Calculated properties

[RPBE on r²SCAN geometries] Ru2Al3 (I4/mmm), Cr migration by the vacancy mechanism, on Al's site, paired with a vacancy of Al (remark: not checked against measurements): impurity–vacancy binding energy (positive if attractive) = 0.20 eV
[r²SCAN+rVV10] MoS2 nanosheet one layer thick, carrying 8.6 Cl adatoms per square nanometre, removal of one surface atom as MoCl5(g), periodic surface cell, 1.40 nm² in area (remark: not checked against measurements; a rebuilt layer, which a real surface needn't reach; an upper bound; its electronic state is in doubt): E_removal (easiest site found, any ligands from the surface) = 1.14 eV
[r2SCAN] amorphous In-Ga-Zn oxide (In:Ga:Zn = 4:1:1), O atom (bonded to 3 In; 2.78 Å from the defect) at an O vacancy (charge +2; the missing O was bonded to 2 In and 1 Ga; nearest metals In at 2.3 Å, Ga at 2.6 Å, In at 2.8 Å, Zn at 3.0 Å and In at 3.8 Å) (remark: not checked against measurements; a learned potential made the glass; without the cell's charged background, about 0.2 eV higher per unit of positive charge; with the core hole its sign may differ): O 1s XPS binding energy shift (initial-state approximation) referenced to the mean of all O sites in the defect-free film = 0.31 eV, O 1s BE shift (initial state only, same atom, defective minus pristine) = 0.32 eV
[transition-state theory on ωB97M-V//r²SCAN+rVV10] fluorinated bixbyite In2O3(111), with 3.4 F per nm², ligand transfer F* + SiBr4 → Br* + SiFBr3, which hands Br to a top In atom (originally bonded to 3 O and 3 F), 1.78 nm² cell (remark: r2SCAN+rVV10 missed its lab check on barriers; a higher saddle may lie on the way; a lower path may exist; the barrier may be largely the molecule's release from another site; the reagent may bind far more strongly at the surface's O): log10 of the surface reaction rate constant in s⁻¹ at 150 °C, from the adsorbed state = -0.1, log10 of the surface reaction rate constant in s⁻¹ at 250 °C, from the adsorbed state = 2.4, log10 of the surface reaction rate constant in s⁻¹ at 350 °C, from the adsorbed state = 4.2
[BEEF-vdW on rescaled rev-vdW-DF2 geometries] Cu in place of one Si atom 5.0 Å below the Si/Ti-terminated TiSi(210) surface, axes b < c < a (remark: the same calculation in rev-vdW-DF2 missed its lab check on pure metals): E_sub (Cu replacing Si, solid Cu and Si as references) = 1.40 eV
[LAK on r²SCAN geometries] In-Zn-O in the amorphous phase (In:Zn at. ratio 1:2), O atom (bonded to 2 In and 2 Zn; 3.66 Å from the defect) at an O vacancy (charge 0; the missing O was bonded to 2 In and 1 Zn; nearest metals In at 1.6 Å, Zn at 1.6 Å, In at 2.1 Å, Zn at 2.9 Å and Zn at 3.2 Å) (remark: such values missed their lab check; a learned potential made the glass): ¹⁷O quadrupole coupling C_Q (eQV_zz/h) = 3.62 MHz
[HSE06 (partly with r²SCAN force constants) + T-matrix and Boltzmann transport] wurtzite ZnO (P63mc), lead at the zinc position (PbZn), uncharged defects at 1E20/cm3, mean over crystal directions (remark: the same calculation in r2SCAN missed its lab check): phonon thermal conductivity at 300 K with the defect's mass mismatch but unchanged force constants = 32.4 W/m·K, lattice thermal conductivity κ_L at 300 K including only the force-constant perturbation of the defect = 31.9 W/m·K
[r2SCAN] cubic RuSi (Pm-3m), vacancy-mediated migration of cobalt, on the Ru sublattice, in a pair with one Ru vacancy: Bader charge on Co in the most stable configuration = -0.42 e, m_Co, lowest-energy state = 0 μB, relaxation volume in the lowest-energy state = -9.0 Å³, minimum Co-Si distance in the ground state = 2.44 Å, minimum Co-Ru distance in the ground state = 2.86 Å
[HSE06] low quartz (SiO2), copper-germanium pair (Cu_i–Ge_Si), lowest-energy configuration for each charge state (remark: not checked against measurements): minimum principal component of the elastic dipole tensor, charge state +1, Fermi level at the valence band maximum (positive for expansion) = 1.0 eV, elastic dipole P_mid (intermediate eigenvalue, positive for outward expansion of the crystal), charge +1, E_F = VBM = 1.6 eV, largest eigenvalue of the defect force-dipole tensor at charge +1, with the Fermi level at the valence band edge (positive when the defect expands the lattice) = 3.9 eV
[a collision-limit estimate on r²SCAN-D4//PBE0-D3(BJ)] gas-phase reaction Cu(acac)(PH3) → Cu(acac) + PH3, acac: acetylacetonato (remark: not checked against measurements): upper-bound log10 k(p→∞) at 200 °C, with k in s⁻¹ = -0.7, upper-bound log10 k(p→∞) at 300 °C, with k in s⁻¹ = 2.4, upper-bound log10 k(p→∞) at 400 °C, with k in s⁻¹ = 4.6
[r2SCAN] amorphous In-Ga-Zn oxide (In:Ga:Zn = 2:3:1), In atom (bonded to 5 O; 2.59 Å from the defect) at interstitial H (charge -1; as a hydroxyl; nearest metals In at 2.6 Å, Ga at 2.6 Å, In at 2.7 Å, Ga at 2.8 Å and In at 2.8 Å) (remark: not checked against measurements; a learned potential made the glass; metals trap two of the electrons, and in HSE06 such forms are almost never as stable as charge +1; includes a lasting rearrangement of the glass; without the cell's charged background, about 0.2 eV higher per unit of positive charge; with the core hole its sign may differ): In 1s XPS binding energy shift (initial-state approximation) referenced to the mean of all In sites in the defect-free film = -0.37 eV, In 1s BE shift (initial state only, same atom, defective minus pristine) = -0.26 eV
[HSE06 on r²SCAN geometries] Sb-doped ZnTe (F-43m, 6.25% of Te sites substituted, 1.1×10²¹ cm⁻³), periodically arranged neutral impurities, cell dimensions from r2SCAN+rVV10 for the undoped crystal, no spin-orbit interaction (remark: not checked against measurements): ΔE_VBM (doped minus undoped, host cores aligned) = 0.253 eV, band-unfolding weight of the VBM state = 87 %, Sb contribution to the valence band maximum = 16 %, doping-induced conduction band edge shift (aligned at the host cores) = 0.111 eV, band-unfolding weight of the CBM state = 99 %, fraction of the conduction band edge state on antimony = 3.0 %